[r2SCAN meta-GGA] MoTaS2Se2 (space group No. 156), P-for-Se substitution (site 1 of 4), 1 in every 12 substituted: electronic density of states near the Fermi level (within about 0.4 eV) = 0.450 states/eV per atom
[WC] CrBa3N3 (space group No. 176), C-for-N substitution, 1 in every 12 substituted: electronic density of states near the Fermi level (within about 0.4 eV) = 0.203 states/eV per atom, net μ_spin per cell = 0.001 μB, maximum site-projected spin moment = 0.000 μB
[HISS] Al5Ti (space group No. 65): electronic density of states near the Fermi level (within about 0.4 eV) = 0.470 states/eV per atom
[r2SCAN meta-GGA] Pb3CoZr5 (space group No. 193), Ni-for-Co substitution, 1 in every 4 substituted: electronic density of states near the Fermi level (within about 0.4 eV) = 0.842 states/eV per atom
[r2SCAN+D3(BJ)-ATM] Sr4Zn3Ge (space group Pmm2), neutral Ge vacancy, 32-atom cell: electronic density of states near the Fermi level (within about 0.4 eV) = 0.713 states/eV per atom
[HSE06+D3(BJ)] TaW3S2Se6 (space group P3m1): electronic density of states near the Fermi level (within about 0.4 eV) = 0.146 states/eV per atom
[GGA-PBEsol] Au3Ag (space group Pmm2), neutral Ag vacancy, 32-atom cell: electronic density of states near the Fermi level (within about 0.4 eV) = 0.278 states/eV per atom
[HSEsol] Ni4YSb2 (space group No. 136): electronic density of states near the Fermi level (within about 0.4 eV) = 0.495 states/eV per atom
[GGA-PBEsol] Al3Cu2 (space group No. 164), Si-for-Al substitution (6-fold site), 1 in every 18 substituted: electronic density of states near the Fermi level (within about 0.4 eV) = 0.281 states/eV per atom
[r2SCAN meta-GGA] L12 SnNi3: electronic density of states near the Fermi level (within about 0.4 eV) = 0.781 states/eV per atom
[optPBE-vdW] Ga5Mo (space group No. 15), Sn-for-Ga substitution (10-fold site), 1 in every 30 substituted: electronic density of states near the Fermi level (within about 0.4 eV) = 0.311 states/eV per atom
[HSE06 hybrid DFT] AlPd2Y (space group No. 194): electronic density of states near the Fermi level (within about 0.4 eV) = 0.474 states/eV per atom